crystal & space group & method & density ρ [g cm⁻³] & decomposition energy (negative if stable) [meV/atom] & cohesive energy (E_coh) [eV/atom] \\
\hline
ordered CuGaTe1.5S0.5 & #5 & DFT (r2SCAN) & 5.68 & 30 & 3.31 \\